PBE+D3(BJ) gives ordered In₀.₇₅Ga₀.₁₂₅Al₀.₁₂₅N [Pm] a calculated band-gap energy of 0.17 eV.

WC predicts that rock-salt LiCl [Fm-3m] (+1% biaxial strain in the (001) plane) (remark: doubtful) has a harmonic mean of the directional hole effective masses of 1.111 m_e.

HSE06@PBE predicts that SnSi2O6 [C2] (-1.5% biaxial strain in the (001) plane) has a calculated band-gap energy of 5.24 eV.

DFT-PBEsol predicts that thortveitite (Sc2Si2O7) [C2/m] (-1% biaxial strain in the (001) plane) has a calculated band-gap energy of 4.24 eV.

SCAN predicts that tantalum vanadium titanium silicide (Ta₂VTiSi₄) [Pmm2] has an electronic density of states near the Fermi level (within about 0.2 eV) of 0.423 states/eV per atom.

DFT (LDA) gives Ca3NP [Pm-3m] a lowest zone-center optical phonon frequency (negative if imaginary) of 102.8 cm⁻¹.

DFT-PBE predicts that bismuth gallium aluminum phosphide (BiGa₂AlP₄) [Pm] has a crystal density of 4.460 g/cm³, a mean distance to the closest neighbouring atom of 2.418 Å, a lattice parameter a of 6.820 Å, a unit cell dimension b of 3.925 Å, a c-axis lattice parameter of 6.974 Å and a β angle of the conventional unit cell of 95.27 deg.

DFT (LDA) predicts that the Sm-Pd-Ga compound SmPd₂Ga₂ [I4/mmm] (-2% isotropic strain within the (110) plane) has an electronic density of states near the Fermi level (within about 0.2 eV) of 2.374 states/eV per atom, a spin polarization around the Fermi energy of 77.56 %, a largest on-site spin moment of 5.450 μ_B, an elastic strain energy of 5.655 meV/atom and a mean in-plane normal stress in the tension-positive convention of -2.372 GPa.

rSCAN gives ZrTiVN3 [P-3m1] (P-3m1 order with 33% unlike pairs) (remark: doubtful: it includes the strain energy of another functional's geometry) a ΔHf of -1.66 eV atom⁻¹.

DFT-r2SCAN predicts that PbSc₂B₂Se₇ [R32] has a ΔHf of -0.76 eV atom⁻¹.

PET-OMat-S (machine-learned potential) predicts that calcium hafnium tin chloride (Ca₂Hf₂SnCl₅) [Immm] has a mean atomic volume of 24.4 Å³/atom.

DFT-HSE06 gives InVO3 [Pnma] (on the lattice of InCrO3) a largest on-site spin moment of 1.517 μ_B.

DFT-PBEsol predicts that ordered Ba₀.₂₅Sr₀.₇₅F₂ [R-3m] (-1% isotropic strain within the (0001) plane) has a conduction-band effective mass of 0.50 m_e.

GFN1-xTB (tight binding) gives SnSi₅C₆ [P3m1] a harmonic mean of the directional hole effective masses of 1.193 m_e.

MEAM (force field) gives the Ti-Ni-Al compound TiNiAl₂ [I4/mmm] (+1.5% [001] uniaxial strain) (remark: doubtful: it relaxed to a cell whose proportions differ from the given one's by over 8%) an elastic strain energy of 0.461 meV/atom and a uniaxial stress (+ tensile, − compressive) of 0.618 GPa.

DFT-PBEsol predicts that InTe [Fm-3m] (at 4 GPa) has an electronic density of states near the Fermi level (within about 0.2 eV) of 0.445 states/eV per atom.

PBE+U predicts that lithium yttrium manganese fluoride (LiYMn₂F₈) [I422] has a mean atomic volume of 12.3 Å³/atom.

SevenNet-0 (machine-learned potential) predicts that lead zirconium tin oxide (Pb₂ZrSnO₆) [P4/mmm] (with the lattice vectors of Ba₂ZrSnO₆) (remark: without LO-TO splitting) has a top zone-centre optical mode of 677 cm⁻¹.

DFT-PBEsol gives the Ti-Pd-Pt-Sn compound Ti₄PdPt₃Sn₄ [P-43m] (under +2.25% shear between [110] and [001]) a harmonic mean of the directional hole effective masses of 0.787 m_e, an elastic strain energy of 2.096 meV/atom and a σ_shear of 1.534 GPa.

LAK predicts that iridium cobalt nickel silicide (IrCoNi₆Si₈) [Pm] has an electronic density of states near the Fermi level (within about 0.4 eV) of 0.265 states/eV per atom.

rev-vdW-DF2 gives YLuO3 [P3m1] (+2% biaxial strain in the (11-20) plane) a calculated smallest valence-to-conduction band gap at the same k-point of 4.076 eV.

PET-OMat-S (machine-learned potential) predicts that the Nb-W-Mo compound NbWMo₂ [P2/m] has a lowest zone-center optical phonon frequency (negative if imaginary) of 154.9 cm⁻¹.

DFT-PBEsol gives CdSnSbBi [R3m] (+1.5% isotropic strain within the (0001) plane) a lattice parameter a of 4.762 Å, a c-axis lattice parameter of 22.14 Å, a crystal density of 6.437 g/cm³, a mean distance to the closest neighbouring atom of 2.840 Å, a shortest bond length from Cd to its first coordination sphere of 2.771 Å and a longest Cd–neighbour distance in the first coordination sphere of 3.013 Å.

DFT-HSE06 predicts that alpha-PtO2 [P-3m1] has a calculated smallest valence-to-conduction band gap at the same k-point of 3.539 eV.